Computed values

Task: estimate the transition-state theory on rev-vdW-DF2//r²SCAN+rVV10 result for tetrakis(dimethylamido)hafnium adsorbed on a full inhibitor layer of (dimethylamino)trimethylsilane (bound by SiMe3(NMe2) + H* → SiC3H9* + C2H7N; 3.4 per nm²), less one molecule per cell, on amorphous InGaZnO4 with 6.9 OH/nm² (10 Pa gas pressure, 1.16 nm² cell) (remark: not checked against measurements; one patch of a glass that a learned potential made; the slab has a lower form; with estimated vibrations).
Answer: log10 of the equilibrium fractional coverage by the intact molecule, ignoring reactions (250 °C) -9.5

Q: What does r²SCAN + T-matrix and Boltzmann transport give for the point defect Na_C in 4H-SiC (4H structure, Na relaxed to an interstitial-like position next to the vacant hexagonal carbon site, defect charge +3, 1×10²⁰ defects per cm³, excluding scattering by free carriers) (remark: this method missed its lab check on dopants that give free carriers; the defect's scattering is probably a little low)?
A: The lattice thermal conductivity at 300 K (perpendicular to c) is 141 W/(m K) and the lattice thermal conductivity at 300 K (along c) is 130 W/(m K).

Q: What does ωB97M-V/SMD//B3LYP-D4 with no outer waters give for aqueous [Co(C2F3O2)(H2O)5]⁺ (octahedral, quartet, ligand bound by 1 carboxyl O; ligand, in any protonation state: trifluoroacetate)?
A: The intrinsic atomic orbital charge on Co is 1.43 e, the intrinsic atomic orbital charge on the trifluoroacetate ligand is -0.81 e, the mean intrinsic atomic orbital charge per water ligand is 0.08 e, the intrinsic atomic orbital charge on the most positive H is 0.435 e and the spin population on Co is 2.80.

Q: What does HSE06-D3//r²SCAN+rVV10 give for WCl5 on amorphous HfO2 with 6.7 OH/nm² (adsorbed as the whole molecule, 0.84 per square nanometre) (remark: not checked against measurements; one small patch, and a learned potential made the glass; a bond of the surface opens)?
A: The adsorption energy (negative if bound) is -3.20 eV.

Q: What does r²SCAN+rVV10 give for an inhibitor layer of diethyl sulfide (bound by Et2S → C2H5S* + C2H5*) on Mo(110) (clean surface) (slab cell with a surface area of 1.54 nm²) (remark: this method missed its lab check on layers' densities and losses)?
A: The reaction energy per added molecule (from 0 to 0.7 per nm²) is -3.91 eV, the reaction energy per added molecule (from 0.7 to 1.3 per nm²) is -3.74 eV, the reaction energy per added molecule (from 1.3 to 2 per nm²) is -3.37 eV, the reaction energy per added molecule (from 2 to 2.6 per nm²) is -2.92 eV and the reaction energy per added molecule (from 2.6 to 3.3 per nm²) is -1.36 eV.

Q: What does r²SCAN + T-matrix and Boltzmann transport give for the point defect Cd_In in InP (charge state -1, free-carrier scattering neglected) (remark: this method missed its lab check on dopants that give free carriers; the defect's scattering is probably a little low)?
A: The threshold defect concentration (lowering the lattice thermal conductivity at 300 K by 10%) is 1.9e+19 cm⁻³ and the threshold defect concentration (lowering the lattice thermal conductivity at 300 K by 50%) is 3.4e+20 cm⁻³.

Task: estimate the DD-PBE0 on HSE06 geometries result for interstitial Fe in diamond cubic Si (Fd-3m) (charge +1, spin 3/2, about C3v symmetry, nucleus: Si with 4 Si at 2.33 to 2.35 Å, 4.8 Å from the atom with the most spin) (remark: the isotropic part lacks core polarization).
Answer: isotropic ²⁹Si hyperfine coupling a -4.86 MHz and axial ²⁹Si hyperfine coupling b (A∥ = a + 2b) -1.78 MHz

Task: estimate the rev-vdW-DF2 result for bond scission in C2H2* yielding CHC* + H* on Si-terminated TiSi(210) (axes chosen so that b < c < a) (remark: not checked against measurements).
Answer: reaction energy (each species adsorbed separately) 0.61 eV

Task: estimate the HSE06 on r²SCAN geometries result for an O atom (bonded to 1 In and 3 Zn; 2.71 Å from the defect) at interstitial H (charge -1; as a hydroxyl; nearest metals Zn at 2.5 Å, Zn at 2.5 Å, Zn at 2.6 Å, Ga at 2.7 Å and In at 2.8 Å) in a-InGaZnO (In:Ga:Zn = 1:1:2) (remark: such values missed their lab check; a learned potential made the glass; metals trap two of the electrons, and in HSE06 such forms are almost never as stable as charge +1; includes a lasting rearrangement of the glass).
Answer: quadrupole coupling C_Q of ¹⁷O 4.33 MHz

Task: estimate the r²SCAN result for the (P_Si + Hf_Si) complex in β-Si3N4 (P6_3/m) (charge -1, C1 but nearly Cs symmetry, local vibrational mode: the only one, mostly of atoms other than the defect's P, in a phonon gap) (remark: the structure may be metastable in r2SCAN).
Answer: share of the mode's kinetic energy (on an N 1.70 Å from the defect's P) 0.34, share of the mode's kinetic energy (on an N 1.71 Å from the defect's P) 0.15, share of the mode's kinetic energy (on a Si 2.49 Å from the defect's P) 0.07, share of the mode's kinetic energy (on a Si 2.46 Å from the defect's P) 0.04 and share of the mode's kinetic energy (on the defect's P) 0.03

Task: estimate the scalar-relativistic PBE0 result for a single gas-phase pair of neutral Sb and W atoms (lowest state found, referenced to the free atoms) (remark: not checked against measurements; lacks spin-orbit coupling, which matters here).
Answer: interaction energy (1.8 Å apart) 7.933 eV, interaction energy (2 Å apart) 1.050 eV, interaction energy (2.2 Å apart) -1.702 eV and interaction energy (2.4 Å apart) -2.518 eV

Task: estimate the HSE result for substitutional N at the O site in a-InGaZnO with In:Ga:Zn = 2:2:1 (mean across 3 sites, local environment of the replaced O: 2 × In + 1 × Ga) (remark: a learned potential made the glass; not checked against measurements, and a related check on crystals missed; a single hole may be bound too weakly).
Answer: transition level below conduction band (+1/0) 0.94 eV, transition level below conduction band (0/-1) 0.81 eV, transition level above valence band (+1/0) 1.75 eV and transition level above valence band (0/-1) 1.88 eV

Task: estimate the HSE06 on r²SCAN+rVV10 geometries result for anatase TiO2:In,Ta (4 In and 4 Ta at Ti sites, 8-formula-unit cell) (lowest-energy configuration found, relaxed to zero stress, space group P2/c) (remark: not checked against measurements).
Answer: calculated band gap 5.32 eV

Q: What does B3LYP-D4/C-PCM with 12 explicit outer waters give for [Zn(C3H5O3)(H2O)5]⁺ in aqueous solution (octahedral, singlet, ligand bound by 1 carboxyl O, protonated at alcohol O; ligand, in any protonation state: L-lactate)?
A: The mean bond length from Zn to the ligand's carboxyl O is 2.050 Å, the mean bond length from Zn to water is 2.157 Å, the number of hydrogen bonds donated to the outer waters is 10 and the number of hydrogen bonds accepted from the outer waters is 6.

Task: estimate the r²SCAN result for wurtzite GaN co-doped with Mg (6.25% of cation sites) and Mo (2.08% of cation sites) (σ = 0, single SQS configuration, Ga44Mg3MoN48) (remark: the same calculation in HSE06 missed its lab check).
Answer: calculated band gap (counting any defect levels) 1.28 eV

Task: estimate the GGA-PBEsol result for a substrate-free layer, 2.94 nm thick, parallel to the (111) plane of Pt (Fm-3m) (number of atomic layers N = 13) (remark: this method missed its lab check on elements' work functions).
Answer: work function 5.87 eV

Task: estimate the r²SCAN result for Hf-doped InGaZnO4 (R3m, 11.1% of In sites substituted, 1.4×10²¹ cm⁻³) (crystal with separate Ga and Zn layers, neutral dopants in a periodic supercell, undoped r2SCAN lattice parameters, Cs site symmetry, without SOC) (remark: the same calculation in HSE06 missed its lab check; another form is close in energy, and other methods may prefer it).
Answer: calculated change in the band gap on doping (between the host-like band edges) 0.036 eV

Task: estimate the r²SCAN result for Cl substituting for Ni at the (110) twin boundary in MnP-type NiSi (1.47 solute atoms per nm²) (remark: not checked against measurements).
Answer: segregation energy from the same sort of site in bulk NiSi (negative if bound) (most stable site) -1.18 eV

Task: estimate the scalar-relativistic Hartree-Fock result for a single gas-phase pair of neutral Cl and Nb atoms (lowest electronic state found, classical scattering, repulsive part of the potential, vs. center-of-mass energy) (remark: not checked against measurements).
Answer: momentum-transfer cross section (at 100 eV) 4.10 Å², momentum-transfer cross section (at 300 eV) 2.46 Å², momentum-transfer cross section (at 1000 eV) 1.22 Å² and momentum-transfer cross section (at 3000 eV) 0.582 Å²

Q: What does r²SCAN-D4/SMD//B3LYP-D4 give for the aqueous reaction CH3C(O)OOH + Si(OH)(SiH3)2(OSiH3) → CH3COOH + Si(OH)(SiH3)(OSiH3)2 (undissociated molecules at 1 mol/L in pure water, no explicit solvent) (remark: checked against only a few measurements)?
A: The Gibbs energy of reaction at 25 °C is -529.2 kJ/mol.

Q: What does harmonic transition-state theory on optB88-vdW//rev-vdW-DF2 give for the dissociation of adsorbed HCOOH to adsorbed HCO and OH on the Rh(111) surface with CO preadsorbed at a coverage of 6.0 nm⁻² (lateral cell area: 1.01 nm²) (remark: the same calculation in rev-vdW-DF2 missed its lab check on clean surfaces' barriers; the barrier may be too high, as the path starts above the reactants' lowest state; any barrier to entering the layer is left out)?
A: The log10 of the reaction probability per collision from the gas (300 °C, if the layer doesn't block it) is -1.5.

Q: What does RPBE//rev-vdW-DF2 give for the reaction Ir(acac)* → Ir(CH3C(O)CHC(CH2)O)* + H* on Al/Ir-terminated IrAl(110) (acac: acetylacetonate)?
A: The activation barrier from the adsorbed reactant is 0.59 eV.

Task: estimate the HSE06 on r²SCAN+rVV10 geometries result for cubic zinc-blende GaN with 8.33% of the cations substituted by Ca and 4.17% by Ta (σ = 0, single SQS configuration, Ga42Ca4Ta2N48) (remark: not checked against measurements).
Answer: energy relative to the wurtzite phase 71.7 meV per formula unit

Q: What does r²SCAN give for the point defect P_O in rhombohedral YOF (R-3m)?
A: The distance from the P atom to its nearest neighbour, O (charge +5) is 1.57 Å, the displacement of the P atom from the lattice site (charge +5) is 0.78 Å, the distance from the P atom to its nearest neighbour, O (charge +3) is 1.66 Å, the displacement of the P atom from the lattice site (charge +3) is 0.71 Å, the distance from the P atom to its nearest neighbour, O (charge +1) is 1.80 Å and the displacement of the P atom from the lattice site (charge +1) is 0.51 Å.

Q: What does HSE06 on r²SCAN geometries give for an H atom (of a hydroxyl; nearest O at 0.970 and 2.42 Å; its O has In at 2.16 Å (which has 6 O), In at 2.45 Å (6 O)) at interstitial H (charge +1; as a hydroxyl; nearest metals In at 2.5 Å, In at 2.7 Å, Ga at 3.0 Å, In at 3.2 Å and In at 3.3 Å) in a-InGaZnO (In:Ga:Zn = 1:4:1) (remark: such values missed their lab check, which had only other elements; a learned potential made the glass)?
A: The quadrupole coupling C_Q of ²H is 0.291 MHz and the field-gradient asymmetry η is 0.08.

Q: What does PBEsol + Landauer transport give for substitutional Ru on Al sites at the Σ3 (112)[1-10] STGB in CsCl-structured RuAl (4.59 at/nm² of solute) (remark: the same calculation in r2SCAN missed its lab check on pure metals' clean boundaries; may not be converged)?
A: The specific resistance added to the clean boundary's is 2.09 fΩ m², the specific resistance is 2.71 fΩ m², the mean electron reflection probability is 78.8 % and the Landauer conductance per area is 0.2903 ×10¹⁵ S/m².

Task: estimate the RPBE + transition-state theory with a kT/h prefactor result for a Si dangling bond (backed by two Si and one O) near the interface of HfO2 on Si(001) (0.4 Å into the Si from interface 1, the upper (001) face of Si against HfO2, total charge 0, reaction: Si• + HF → Si-F + H) (remark: one path at one site in one model; the released atom ends up bonded, not free; an end point may not be fully relaxed; more than one step, with one saddle converged; not checked against measurements).
Answer: log10 of the zero-point-corrected reverse rate per second (at 125 °C) -4.2 and log10 of the zero-point-corrected reverse rate per second (at 400 °C) 3.0

Task: estimate the transition-state theory on rev-vdW-DF2//r²SCAN+rVV10 result for the reaction O-Hf(OMe)3* + H2S → O-Hf(OMe)2(SH)* + MeOH (co-reactant's ligand exchange; following O-H* + Hf(OMe)4 → O-Hf(OMe)3* + MeOH; the grafted Hf is bonded to one O and one OH of the surface) on α-cristobalite SiO2(101) with 4.9 single silanols per nm² (1.63 nm² cell) (remark: r2SCAN+rVV10 missed its lab check on barriers; the products lie above the transition state).
Answer: log10 of the rate of crossing the barrier in s⁻¹ (from the gas at 1 Torr, per free site, 100 °C) 4.3, log10 of the rate of crossing the barrier in s⁻¹ (from the gas at 1 Torr, per free site, 200 °C) 3.7, log10 of the rate of crossing the barrier in s⁻¹ (from the gas at 1 Torr, per free site, 300 °C) 3.4, log10 of the rate of crossing the barrier in s⁻¹ (from the gas at 1 Torr, per free site, 400 °C) 3.2, log10 of the rate constant of crossing the barrier in s⁻¹ (from the adsorbed state, 100 °C) 9.7 and log10 of the rate constant of crossing the barrier in s⁻¹ (from the adsorbed state, 200 °C) 10.1

Q: What does transition-state theory on PBEsol with r²SCAN+rVV10's prefactor give for a single Cu adatom at an A-type step on Cu(111) with Ge in every other edge site (remark: the same calculation in r2SCAN+rVV10 missed its lab check on barriers; the added element's arrangement is assumed)?
A: The rate per path of descending the step by a hop (25 °C) is 300000 s⁻¹, the rate per path of descending the step by a hop (100 °C) is 7.2e+06 s⁻¹, the rate per path of descending the step by a hop (250 °C) is 2.6e+08 s⁻¹ and the rate per path of descending the step by a hop (400 °C) is 1.9e+09 s⁻¹.

Task: estimate the HSE06 on r²SCAN+rVV10 geometries result for zb-Al0.67Sc0.33N with 6.25% of the cations replaced by Mg and 2.08% of the N sites left vacant for charge compensation (σ = 0, single SQS configuration, Al29Sc16Mg3N47) (remark: this method missed its lab check).
Answer: calculated band gap (counting any defect levels) 2.48 eV

Q: What does r²SCAN on r²SCAN+rVV10 geometries give for reacted Hf(NEtMe)4 (turned into C12H33HfN4 (with H from the slab, on O)) on amorphous Al2O3 with 7.2 OH groups/nm² (adsorption density 0.45 nm⁻²) (remark: one small patch, and a learned potential made the glass; the surface is metastable, as it has a lower form; other products may be lower)?
A: The shift of the vacuum level by the adsorbate (relative to the adsorbate-free surface) is -0.47 eV.

Task: estimate the ωB97M-V/SMD//B3LYP-D4 result for rupture of the silicon–oxygen bond of the low-k organosilicate model compound Si(CH3)2(OH)-OSi(OH)3 by the F⁻ anion in an aqueous medium (3 additional explicit water molecules, 1 M etchant, direct pathway without adduct formation) (remark: this method missed its lab check; the change with temperature is unreliable; a lower path may exist).
Answer: Gibbs energy barrier at 80 °C (largest rise from the reactants or any minimum reached first) 111.8 kJ/mol and log10 of the Eyring rate per bond in s⁻¹ (80 °C, 1 mol/L of etchant) -3.7